Calculated properties

Within PBEsol, the NbOI2-type HfOBr2 monolayer (energy-minimized from a polar starting model) (remark: not checked against measurements; it has no polar well) is found to have a lattice constant along the metal-oxygen chain axis of 3.938 Å, a lattice constant along the halogen-bridged axis of 7.642 Å, a height difference h between the uppermost and lowermost atomic planes of 3.76 Å and a dimerization amplitude Δd, long minus short M–M distance across the halogen bridges of 0.000 Å.

an NbOI2-type monolayer of TaOBrI (Br and I on alternate bridges, with the metals paired across Br) (relaxed from a polar start) was studied in LDA (remark: not checked against measurements; it has no polar well), where its lattice constant along the metal-oxygen chain axis equals 3.833 Å, its lattice constant along the halogen-bridged axis equals 7.159 Å, its height difference h between the uppermost and lowermost atomic planes equals 4.18 Å and its dimerization amplitude Δd, long minus short M–M distance across the halogen bridges equals 1.256 Å.